With HSE06, we obtain for C5H9Br4FeN2 (P21) a theoretical smallest valence-to-conduction band separation at the same k-point of 3.12 eV. With HSE06, we obtain for NaLiRhO3 (C2/m) a theoretical smallest valence-to-conduction band separation at the same k-point of 1.20 eV. With HSE06, we obtain for K2Zn2Te2S (C2/m) a theoretical smallest valence-to-conduction band separation at the same k-point of 2.67 eV, a bandgap calculated with spin–orbit coupling (SOC) of 2.29 eV and a theoretical Eg^dir (with SOC) of 2.57 eV. Calculations on BaMg5As4 (P-3m1) with HSE06 yield a theoretical smallest valence-to-conduction band separation at the same k-point of 1.75 eV and a bandgap calculated with spin–orbit coupling (SOC) of 1.34 eV. With HSE06, we obtain for Na2HoWO4(PO4) (Ibca) (remark: 4f levels left out) a theoretical smallest valence-to-conduction band separation at the same k-point of 6.47 eV, a bandgap calculated with spin–orbit coupling (SOC) of 6.42 eV and a theoretical Eg^dir (with SOC) of 6.42 eV. Calculations on Na2MnSc2S6 (C2/m) with r²SCAN yield a theoretical smallest valence-to-conduction band separation at the same k-point of 0.98 eV. With HSE06, we obtain for GdDyCu2O2Se2 (P4mm) (remark: 4f levels left out) a theoretical smallest valence-to-conduction band separation at the same k-point of 2.41 eV. Calculations on CsPbSbBr6 (P312) with r²SCAN+rVV10 yield a theoretical smallest valence-to-conduction band separation at the same k-point of 3.07 eV and a bandgap calculated with spin–orbit coupling (SOC) of 2.71 eV. With HSE06, we obtain for CaGa2VO6 (C2/c) a theoretical smallest valence-to-conduction band separation at the same k-point of 3.29 eV. With HSE06, we obtain for KIn3O2F6 (P-3m1) a theoretical smallest valence-to-conduction band separation at the same k-point of 4.88 eV and a bandgap calculated with spin–orbit coupling (SOC) of 4.88 eV. With HSE06, we obtain for Fr2LiAmBr6 (Fm-3m) a theoretical smallest valence-to-conduction band separation at the same k-point of 2.47 eV. Calculations on LuAl3C3 (P63/mmc) with r²SCAN yield a theoretical smallest valence-to-conduction band separation at the same k-point of 1.48 eV. With r²SCAN, we obtain for Sr2Pa2O5Se2 (I4/mmm) a theoretical smallest valence-to-conduction band separation at the same k-point of 2.15 eV and a bandgap calculated with spin–orbit coupling (SOC) of 1.73 eV. With HSE06, we obtain for Sr2NiPaO6 (C2/m) a theoretical smallest valence-to-conduction band separation at the same k-point of 2.03 eV and a bandgap calculated with spin–orbit coupling (SOC) of 1.69 eV. Calculations on Pb2Sb2O7 (Ima2) with HSE06 yield a theoretical smallest valence-to-conduction band separation at the same k-point of 3.35 eV, a bandgap calculated with spin–orbit coupling (SOC) of 3.12 eV and a theoretical Eg^dir (with SOC) of 3.33 eV. With HSE06, we obtain for CmHSe (P-6m2) a theoretical smallest valence-to-conduction band separation at the same k-point of 2.84 eV and a bandgap calculated with spin–orbit coupling (SOC) of 2.05 eV.